formula	space group	theory	remark	formation enthalpy [eV per atom]
OTi3	Cmmm, No. 65	PBEsol	-	-1.50
Cs2PdSe2	Immm	SCAN	-	-1.05
Au2Ba	P6/mmm, No. 191	PBEsol	-	-0.69
O2Sc2Se	P-3m1, No. 164	r2SCAN+rVV10	-	-3.29
Al6As5Sb	Pmm2, No. 25	PET-OMat-S+D3(BJ) (machine-learned potential)	-	-0.34
Ti2Te	I4/mmm	HSE06	-	-0.47
GaMgPd	I4mm, No. 107	SCAN+rVV10	-	-0.63
SrPt2GaAl	I-4m2	HSE06	-	-0.99
GePdTe4	P2/m, No. 10	LDA	-	-0.15
AgCuHf2	P4/mmm, No. 123	HSE06	doubtful: it includes the strain energy of another functional's geometry	0.09
SrMgPd2Zn2	P-3m1	r²SCAN	-	-0.55
GaMgPt2	P4/mmm, No. 123	r²SCAN	-	-0.78
Sr3CdIn2	P4/mmm	rev-vdW-DF2	doubtful: it includes the strain energy of another functional's geometry	-0.43
Ba3SnTe4	Pm-3m, No. 221	r²SCAN	-	-1.59
BaSrCa2Au4Zn4	C2/m	PET-MAD-S 1.6 (machine-learned potential)	-	-0.62
MgLa2Hg3	P4/mmm	r²SCAN	-	-0.47